DFT results

Formula & Symmetry & Theory & ΔEf [eV atom⁻¹] & expt. \\
\hline
KLa2Ga3Ge5As4O2 & #6 & hybrid DFT (HSE06) & -1.04 & - \\
disilicon tritelluride & #162 & r2SCAN+D4 & 0.00 & Si2Te3 (P-31c): formation enthalpy = -18.6 kcal/mol (298 K) \\
Ta2BeB2 & P4/mbm & DFT (r2SCAN) & -0.55 & - \\
Re4AsS8Br2 & P-1 & r2SCAN+rVV10 & -0.60 & - \\
SnV6O8F6 & #12 & DFT (r2SCAN) & -2.76 & - \\
Nd4Ti3O12 & #148 & DFT (r2SCAN) & -3.59 & - \\
Al2V4O13 & #12 & r2SCAN+U & -2.57 & - \\
dilithium diselenide & #194 & r2SCAN+D4 & -1.01 & - \\
YCuO2 & P2/c & DFT (r2SCAN) & -2.57 & - \\
LiCo4GaO8 & #216 & r2SCAN+U & -1.56 & - \\
Ba2PbInTi2Nb2O12 & #115 & DFT (r2SCAN) & -2.83 & - \\
CdGa4P4S & R3m & DFT (r2SCAN) & -0.56 & - \\